DFT results

Crystal  System  Functional  Pt–OH2 bond length [angstrom]
[Pt(H2O)4]²⁺ complex in water  four-coordinate square planar, total spin 0  B3LYP-D4/C-PCM with no outer waters  2.040